DFT results

[HSEsol] tetragonal CoGaNi2 [P4/mmm, No. 123]: net magnetic moment = 0.7 μB per atom
[HSE06+D3(BJ)] trigonal I6VZr [P-31m, No. 162], at 8 GPa (remark: not the ground state): net magnetic moment = 0.4 μB per atom
[N12] tetragonal CoZr2 [I4/mmm, No. 139]: net magnetic moment = 0.2 μB per atom
[r²SCAN] trigonal Bi2Mn2Sr [P-3m1, No. 164] (remark: not the ground state): net magnetic moment = 2.0 μB per atom
[HSE] Fe3N2 [I4/mmm] (remark: not the ground state): net magnetic moment = 0.0 μB per atom
[PBEsol+SOC] tetragonal CoCu4Mg2Pt [I4/mmm, No. 139] (remark: not the ground state): net magnetic moment = 0.1 μB per atom
[r²SCAN] orthorhombic Fe6GaIn2Ti3 [Immm, No. 71] (remark: doubtful): net magnetic moment = 0.9 μB per atom
[BEEF-vdW] rutile VO2 [P42/mnm], -1% uniaxial strain along [110]: net magnetic moment = 0.3 μB per atom
[HSE] MgHfFe4 [F-43m]: net magnetic moment = 1.6 μB per atom
[PBEsol+SOC] rhombohedral CoF6Zr [R-3, No. 148], at 3 GPa: net magnetic moment = 0.4 μB per atom
[r²SCAN] anti-ThCr2Si2-type Er2BiO2 [I4/mmm]: net magnetic moment = 1.1 μB per atom
[GGA-PBEsol] tetragonal Bi2BrO4Tm [P4/mmm, No. 123], -1.5% biaxial strain in the (001) plane: net magnetic moment = 0.2 μB per atom